DFT results

[rev-vdW-DF2] reaction MoH2Cp2* → MoHCp2* + H* on Mo(110) precovered with 11.4 O per nm², A = 1.75 nm² (remark: this method missed its lab check on clean surfaces' barriers; the layer has a lower arrangement that the search missed; the barrier may be far too high, as the path may not begin at the reactant's lowest pose; the layer rearranges into a higher form than its reference, and a lower one may exist; a lower path, on which other bonds change too, may exist; it binds differently on the clean surface): TS energy shift, covered minus clean surface, gas-referenced = 4.00 eV
[rev-vdW-DF2] reaction Ru(tmm)(CO)3* → Ru(CO)3* + tmm* on Ru(0001) precovered with 3.8 NH per nm², 1.59 nm² cell, tmm: trimethylenemethane (remark: this method missed its lab check on clean surfaces' barriers; the barrier may be too high, as the path starts above the reactants' lowest state; DFT didn't follow the whole path; the clean surface's value is doubtful): TS energy shift, covered minus clean surface, gas-referenced = 0.97 eV